DFT results

Task: estimate the DD-r²SCAN result for a Si_{B}-Si_{B} pair in zinc blende boron nitride (ground-state structure at each charge state q) (remark: not checked against measurements).
Answer: lowest principal value of the elastic dipole (positive if it expands the crystal) (charge +1, Fermi level at the valence band top) 28.1 eV, middle principal value of the elastic dipole (positive if it expands the crystal) (charge +1, Fermi level at the valence band top) 37.7 eV and highest principal value of the elastic dipole (positive if it expands the crystal) (charge +1, Fermi level at the valence band top) 39.3 eV

Q: What does r²SCAN give for F-43m BP with [Ge_P] = 1.3×10²¹ cm⁻³ (3.12% of P sites) (periodically repeated neutral dopants, lattice constants fixed at the undoped r2SCAN values, no SOC) (remark: not checked against measurements)?
A: The dopant scattering potential for holes (rms matrix element times cell volume, between states 0.69 Å⁻¹ apart and 0.43 eV from the band edge) is 73 eV Å³.

Task: estimate the rev-vdW-DF2 result for solid Ti(C18H15As)2Cl4 (C18H15As has SMILES c1ccc([As](c2ccccc2)c2ccccc2)cc1) (molecular crystal in P-1, 1 formula unit in the primitive cell, disorder replaced by one ordered configuration) (remark: this method missed its lab check on differences between like compounds; melting and decomposition are ignored; this method overstates metal-organics' vapor pressures, on average over tenfold; a very soft mode may overstate the entropy and pressure; this functional's sublimation energies depend on the pseudopotentials).
Answer: log10 of the vapor pressure in Pa (25 °C) -19.8, log10 of the vapor pressure in Pa (300 °C) 0.8, log10 of the vapor pressure in Pa (350 °C) 2.5, log10 of the vapor pressure in Pa (400 °C) 4.0 and sublimation temperature at a vapor pressure of 1 Torr 611 K

Task: estimate the r²SCAN result for vacancy-mediated Sb diffusion in tetragonal WSi2 (tungsten disilicide) in I4/mmm (occupying the Si lattice site, associated with a missing Si atom).
Answer: Bader charge of Sb (in the lowest state) -0.10 e, magnetic moment of Sb (in the lowest state) 0 μB, relaxation volume (in the lowest state) 6.4 Å³, shortest Sb-W distance (in the lowest state) 2.65 Å and shortest Sb-Si distance (in the lowest state) 2.79 Å

Q: What does r²SCAN give for an O vacancy near the interface of HfO2/SiO2 on Si(110) (0.2 Å into the amorphous SiO2 from interface 1, the upper (110) face of Si against SiO2, at a site bonded to 2 Si, Fermi level at the VBM of Si, against O2 molecules) (remark: one site in one model; not converged with the cell's size; not checked against measurements)?
A: The formation energy (charge +2) is 7.16 eV and the formation energy (charge -2) is 8.25 eV.

Q: What does PBEsol on r²SCAN geometries give for vacancy-mediated Ir diffusion in orthorhombic TiSi (titanium monosilicide) in Pnma (on the Si site, paired with a V_Si, axes b < c < a) (remark: not checked against measurements)?
A: The solute-vacancy binding energy (positive if they attract) is 0.44 eV.

Task: estimate the r²SCAN result for He trapped at a vacancy of Al in tetragonal TiAl3 (titanium trialuminide) in I4/mmm (most favorable of the nonequivalent Al sites, He surrounded by 4 Ti and 8 Al atoms) (remark: not checked against measurements).
Answer: binding energy of interstitial He to the vacancy (positive if they attract, without zero-point energy) 2.57 eV and binding energy of interstitial He to the vacancy (positive if they attract, with zero-point energy) 2.62 eV

Q: What does LDA give for zinc blende GaN co-doped with 8.33% Li and 8.33% P on the cation sites (zero stress, one Ga40Li4P4N48 special quasirandom structure (SQS)) (remark: the same calculation in HSE06 missed its lab check)?
A: The calculated band gap (counting any defect levels) is 0.93 eV.

Task: estimate the r²SCAN result for a F_{i}-Li_{Ga} pair in wurtzite gallium nitride in P63mc (net magnetization 1 μB (q = -2), 0 μB (q = -3)) (remark: the pair isn't bound at some charges).
Answer: mass-weighted displacement ΔQ between the charge states (-2/-3) 2.67 amu^½ Å and largest displacement of an atom between the charge states (-2/-3) 0.36 Å

Task: estimate the r²SCAN result for a free-standing 1.11 nm thick (10-10) film of trigonal Al3Ni2 in P-3m1 (10 atomic layers, symmetric Al termination).
Answer: density of states at the Fermi level 0.238 states/(eV atom)

Task: estimate the PBEsol result for B1-phase AlN with Sr occupying 8.33% and Sn occupying 8.33% of cation sites (zero stress, one Al40Sr4Sn4N48 special quasirandom structure (SQS)) (remark: the same calculation in r2SCAN+rVV10 missed its lab check).
Answer: energy relative to the wurtzite phase 341.9 meV per formula unit

Q: What does PBEsol give for interstitial N in Cu2O in Pn-3m (in the lowest form on its migration path) (remark: a rival form or path lies close; not checked against measurements)?
A: The relaxation volume (charge +1, Fermi level at the valence band top) is 1.6 Å³ and the relaxation volume (charge +1, Fermi level at the conduction band bottom) is 4.5 Å³.

Q: What does r²SCAN+rVV10 give for the band of the skeletal bend at Si bonded to four O (mixed with the Si-O stretch of O bonded to C and Si; torsion of OH bonded to Si; one mode per cell) at the reacting site after the step O-H* + Si(nPr)(OMe)3 → O-Si(OMe)3* + C3H8 on α-cristobalite SiO2(101) with a single-silanol density of 4.9 nm⁻² (cell covering 1.6 square nanometres) (remark: such values missed their lab check in r2SCAN+rVV10; the product may have lower forms)?
A: The harmonic wavenumber is 839 cm-1.

Task: estimate the transition-state theory on rev-vdW-DF2//r²SCAN+rVV10 result for the etch step (*Si)2(*SiCl)SiCl + HCl(g) → (*Si)2SiCl2 + *SiHCl (HCl breaking the Si-Si dimer bond; doped with As; As in place of a subsurface Si, two bonds from the site) on Si(100)-(2×1), with one Cl on each dimer atom (1.18 nm² cell) (remark: r2SCAN+rVV10 missed its lab check on barriers; a lower path may exist; a state is metallic, and so sensitive to the k-mesh; for very heavy doping, and the dopant's effect is uncertain by about 0.1 eV).
Answer: log10 of the rate of crossing the barrier in s⁻¹ (from the gas at 1 Torr, per free site, 25 °C) -20.5, log10 of the rate of crossing the barrier in s⁻¹ (from the gas at 1 Torr, per free site, 250 °C) -10.5, log10 of the rate of crossing the barrier in s⁻¹ (from the gas at 1 Torr, per free site, 600 °C) -5.1 and log10 of the rate constant of crossing the barrier in s⁻¹ (from the adsorbed state, 25 °C) -14.4

Q: What does RPBE//rev-vdW-DF2 give for CHC* dissociation to C2* + H* at the (100) surface of iridium?
A: The activation barrier from the adsorbed reactant is 1.40 eV.

Task: estimate the r²SCAN+rVV10 result for a Cl atom (bonded to 2 Zn of the surface) of reacted TaCl5 (split into Cl4Ta (on F, O and Zn) and Cl (on Zn)) on wurtzite ZnO(10-10) face after fluorination to 11.9 F atoms per nm² (θ = 0.75 nm⁻²) (remark: the surface is metastable, as it has a lower form; other products may be lower).
Answer: shortest bond length Cl-Zn (to the surface) 2.28 Å, longest bond length Cl-Zn (to the surface) 2.33 Å and height above the adsorbate-free surface's top heavy atom 0.0 Å

Q: What does RPBE//r²SCAN+rVV10 give for the etch step (*Ge)2(*GeH)Ge• + COF2(g) → (*Ge)2(*GeH)GeF + COF(g) (the dangling bond taking F from COF2) on hydrogen-passivated Ge(100)-2×1 surface with one hydrogen atom on each dimer atom (computational cell spanning 1.28 nm² in the surface plane) (remark: r2SCAN+rVV10 missed its lab check on barriers; semilocal DFT tends to lower or remove radicals' barriers)?
A: The activation barrier (from the adsorbed state) is 1.17 eV, the transition-state energy (relative to the separated reactants) is 1.35 eV, the reverse barrier (from the adsorbed products) is 0.75 eV and the overall barrier (largest rise from any state to a later one, desorption included) is 1.35 eV.

Q: What does HSE06//r²SCAN+rVV10 give for initially clean rutile GeO2(110) with 2.8 O atoms per nm² each replaced by 2 Cl atoms (simulation cell with a 1.07 nm² cross-section parallel to the surface) (remark: sensitive to the slab's thickness)?
A: The shift of the vacuum level from the unmodified surface (against the potential deep in the slab) is 0.02 eV.

Q: What does r²SCAN molecular dynamics give for one impact of a neutral 50 eV Ar atom on bare TiN(100) (incident at 30° from the normal, on a line that passes 0.06 Å from N at the top and 1.98 Å from Ti 0.2 Å below the top, slab at 0 K, depths below the host's highest atom, negative above it) (remark: one trajectory, not a mean)?
A: The gain in potential energy (at 26.3 fs) is 18.48 eV, the gain in potential energy (at 27.5 fs) is 19.57 eV, the gain in potential energy (at 62.8 fs) is 31.89 eV, the gain in potential energy (at 150.7 fs) is 24.05 eV, the gain in potential energy (at 193.5 fs) is 19.20 eV and the gain in potential energy (at 219.7 fs) is 20.17 eV.

Task: estimate the harmonic transition-state theory on optB88-vdW//rev-vdW-DF2 result for the reaction Ni(iPr-dad)* → Ni(CH3CH(CH3)NCHCHNC(CH3)CH3)* + H* on Ni/Si-terminated NiSi(010) (axes b < a < c) (iPr-dad: 1,4-diisopropyl-1,4-diazabutadiene) (remark: the same calculation in rev-vdW-DF2 missed its lab check on barriers).
Answer: log10 of the backward rate constant in s⁻¹ (300 °C, per site at unit coverages) 6.3

Q: What does LAK with a full core hole on r²SCAN geometries give for an O atom (neighbours Zn at 1.91 Å (which has 4 O), Zn at 1.99 Å (4 O), Zn at 2.02 Å (5 O), Zn at 2.03 Å (4 O); 3.3 Å from the defect) at an O vacancy (charge 0; the missing O was bonded to 2 Ga and 1 Zn; nearest metals Ga at 1.3 Å, Ga at 1.5 Å, Zn at 2.6 Å, Zn at 3.1 Å and Zn at 3.1 Å) in amorphous Ga-Zn oxide (Ga:Zn = 1:5) (1 eV broadening, energy scale calibrated to ZnO's measured peak) (remark: such values missed their lab check; a learned potential made the glass)?
A: The onset of the O K-edge absorption (where the cross-section reaches 0.25 Mb) is 532.21 eV, the centroid of the O K-edge absorption (over 528 to 548 eV) is 538.64 eV, the peak energy of the O K-edge absorption (1st of 2 peaks) is 534.9 eV and the peak energy of the O K-edge absorption (2nd of 2 peaks) is 545.8 eV.

Task: estimate the rev-vdW-DF2 result for the band of the symmetric stretch of H bonded to Mo and Si (mixed with the antisymmetric stretch of H bonded to Mo and Si; 2 modes per cell) at the reacting site before the step SiH2Cl* → SiH2* + Cl* (earlier: SiH2Cl2 dissociates at its bond to Cl) on bare Mo(110) (1.1 nm² cell) (remark: not checked against measurements).
Answer: infrared intensity (per cell, field normal to the surface) 34 km/mol

Q: What does B3LYP-D4/C-PCM give for the first saddle point along the reaction coordinate for Si–O cleavage by HF2⁻ in water (SiO2 modeled as a Si(OH)2F-OSi(OH)3 cluster) (1 further explicit water, etchant at 1 mol/L, associative path; at this point: Si-F forms)?
A: The Si-O distance (bond to the leaving group) is 1.625 Å, the magnitude of the imaginary frequency is 178 cm-1, the Si-F distance (forming bond) is 2.204 Å and the angle between the forming bond and the bond to the leaving group is 85 degrees.

Task: estimate the PBEsol at r²SCAN's lattice result for a H_{i}-B_{Si} pair in 3C-silicon carbide in F-43m (3C polytype, charge 0, C3v symmetry, local vibrational mode: the highest of 2, mainly a stretch of C-H).
Answer: harmonic wavenumber 3015 cm-1

Task: estimate the r²SCAN with half a core hole result for an O atom (neighbours Ga at 1.83 Å (which has 4 O), Ga at 1.83 Å (4 O), Zn at 2.00 Å (5 O)) in amorphous gallium zinc oxide with an atomic Ga:Zn ratio of 1:2 (undefected host, quenched structure no. 4, broadening width 1 eV, energies corrected to reproduce the experimental peak in ZnO) (remark: such values missed their lab check; a learned potential made the glass).
Answer: onset of the O K-edge absorption (where the cross-section reaches 0.25 Mb) 532.87 eV, centroid of the O K-edge absorption (over 528 to 548 eV) 539.23 eV, peak energy of the O K-edge absorption (1st of 3 peaks) 536.1 eV, peak energy of the O K-edge absorption (2nd of 3 peaks) 539.6 eV and peak energy of the O K-edge absorption (3rd of 3 peaks) 542.4 eV

Task: estimate the harmonic transition-state theory on r²SCAN+rVV10//rev-vdW-DF2 result for the surface reaction Pt(CH2CHCH2)2* → Pt(CH2CHCH2)(CH2CHCH)* + H* over PtSi(011), Si-terminated, axes b < a < c, with a preadsorbed I density of 5.7 per nm² (1.58 nm² of surface per periodic cell) (remark: the same calculation in rev-vdW-DF2 missed its lab check on clean surfaces' barriers; the surface itself rearranges; the layer rearranges into a higher form than its reference, and a lower one may exist; an adsorbed state may be short-lived; only an estimate, as no saddle converged; may be too fast, as any rise to the separated fragments isn't counted).
Answer: log10 of the forward rate constant in s⁻¹ (200 °C) 3.5, log10 of the forward rate constant in s⁻¹ (300 °C) 5.2 and log10 of the forward rate constant in s⁻¹ (400 °C) 6.4

Task: estimate the r²SCAN+rVV10 result for the reaction N-SiH2(NEt2)* + NH2 → N-SiH(NH2)(NEt2)* + H (ligand's substitution by a radical; following N-H* + SiH2(NEt2)2 → N-SiH2(NEt2)* + HNEt2; the grafted Si is bonded to one NH of the surface) on β-Si3N4(0001) with 6.0 NH2 and 6.0 NH per nm² (1.50 nm² cell).
Answer: length of the new Si-N bond in the product 1.73 Å

Q: What does r²SCAN+rVV10 give for a substrate-free Hf0.5Zr0.5O2 film 5 cation layers thick, cut parallel to the (211) plane of the antipolar Pbca crystal (indexed with a = 10.0 Å, b = 5.2 Å, c = 5.1 Å, alternating Hf/Zr planes, -3% in-plane biaxial strain, unpassivated) (remark: not checked against measurements)?
A: The spacing between cation layers 1 and 2 (counted from the face with the higher vacuum level) is 3.041 Å, the spacing between cation layers 2 and 3 (counted from the face with the higher vacuum level) is 3.025 Å, the spacing between cation layers 3 and 4 (counted from the face with the higher vacuum level) is 3.033 Å and the spacing between cation layers 4 and 5 (counted from the face with the higher vacuum level) is 3.086 Å.

Task: estimate the r²SCAN result for an O atom (bonded to 1 Ga and 2 Zn; 2.97 Å from the defect) at an O vacancy (charge 0; the missing O was bonded to 1 Ga and 3 Zn; nearest metals Zn at 1.6 Å, Ga at 1.7 Å, Zn at 2.3 Å, Zn at 2.5 Å and In at 3.2 Å) in a-In–Ga–Zn–O with cation ratio In:Ga:Zn = 3:2:1 (remark: such values missed their lab check; a learned potential made the glass).
Answer: quadrupole coupling C_Q of ¹⁷O 4.60 MHz and field-gradient asymmetry η 0.71

Q: What does r²SCAN ΔSCF on r²SCAN+rVV10 geometries give for a C atom (bonded to 3 H and C; C-C 1.48 Å) of intact adsorbed acetylacetone (enol) on monoclinic HfO2(001) after amination, with bridge-bonded NH2 at 3.8 nm⁻² and bridge-bonded OH at 3.8 nm⁻² (θ = 0.95 nm⁻²) (remark: its lab check passed, but had no case like this; the surface is metastable, as it has a lower form; at best metastable, as a reacted form is lower)?
A: The core-level C 1s binding energy (from the vacuum level of the adsorbate-free surface, calibrated to one measured line) is 291.03 eV.

Task: estimate the r²SCAN on HSE06 geometries result for a F_{i}-Ti_{Zr} pair in monoclinic zirconia (charge -2, spin 1/2, about C1 symmetry, nucleus: O with 1 Ti at 2.00 Å and 2 Zr at 2.03 to 2.04 Å, 2.0 Å from the atom with the most spin) (remark: in a test radical the isotropic part was over 25% off the all-electron value).
Answer: isotropic ¹⁷O hyperfine coupling a 2.35 MHz and axial ¹⁷O hyperfine coupling b (A∥ = a + 2b) -2.11 MHz

Task: estimate the PBEsol + non-self-consistent spin-orbit coupling on rescaled r²SCAN geometries result for a free-standing 0.5 nm thick (100) film of cubic AuAl2 (purple plague) in Fm-3m (3 atomic layers, Al-terminated on both sides, T = 300 K, transport along [011]) (remark: not checked against measurements).
Answer: ballistic conductance per width (Fermi level shifted by -0.2 eV) 5.45 G₀/nm, ballistic conductance per width (Fermi level shifted by -0.1 eV) 5.68 G₀/nm, ballistic conductance per width (Fermi level shifted by +0.1 eV) 6.49 G₀/nm and ballistic conductance per width (Fermi level shifted by +0.2 eV) 6.63 G₀/nm